Crystal  Symmetry  Theory  Result
Zr2Se3Te  Cm  r²SCAN+D3(BJ)  unit-cell edge length a 14.38 Å; unit-cell edge length b 3.834 Å; c-axis lattice parameter 6.642 Å; crystallographic density Dx 5.590 g/cm3; average nearest-neighbor distance 2.718 Å; lattice parameter β (conventional cell) 117.4 °
RuCoNiSi6  Imm2, no. 44  GGA-PBE  unit-cell edge length a 3.812 Å; unit-cell edge length b 5.595 Å; c-axis lattice parameter 11.58 Å; crystallographic density Dx 5.205 g/cm3; average nearest-neighbor distance 2.339 Å